non-crystalline InGaZnO4 formed by cooling at 3 kelvin per picosecond, O atom (bonded to 2 Ga and 1 Zn; 2.69 Å from the defect) at interstitial H (charge -1; as a hydroxyl; nearest metals Ga at 2.4 Å, Zn at 2.5 Å, Zn at 2.6 Å, In at 2.7 Å and In at 2.8 Å); HSE06 on r2SCAN geometries (remark: such values missed their lab check; a learned potential made the glass; metals trap two of the electrons, and in HSE06 such forms are almost never as stable as charge +1; includes a lasting rearrangement of the glass); C_Q(¹⁷O): 5.57 MHz